Calculated properties

tetragonal AuCuGeHgS4 [I-4, tetragonal], using the AuCuHgSiS4 cell parameters by r2SCAN meta-GGA => nearest-neighbor distance averaged over all atoms 2.308 Å, average Ge-site bond length (4 nearest neighbors) 2.236 Å
tetragonal Ag2PtZn3 [P4/mmm, tetragonal] by HSE06 hybrid DFT => K0 106 GPa
orthorhombic CdRh2Zr3 [Fmmm, orthorhombic] by HSE06 hybrid DFT => density of states N(E) averaged over approximately EF ± 0.2 eV 0.681 states/eV per atom, GH 37.39 GPa, Hill Young's modulus EH 101.8 GPa, Hill-averaged Poisson ratio 0.362, polycrystalline longitudinal sound velocity 4.736 km/s, isotropic aggregate VS 2.203 km/s
Mg2TeS [Pm] by PET-OMat-S (machine-learned potential) => atomic volume 28 A^3/atom
RbSbF6 [R-3] by r2SCAN meta-GGA => atomic volume 24 A^3/atom
monoclinic Br4Cl2InRbSn [C2, monoclinic] by vdW-DF-cx => formation energy per atom -1.4 eV per atom
hexagonal AlC2SnV4 [P-6m2, hexagonal] by DFT (PBEsol) => calculated band-gap energy 0.0 eV
monoclinic ordered In0.5Ga0.25Al0.25P0.75Sb0.25 [Cm, monoclinic], biaxial ε∥ = +2%, (001) plane by PET-OMAD-S (machine-learned potential) (remark: without LO-TO splitting) => highest-frequency Γ mode without LO–TO splitting 370 1/cm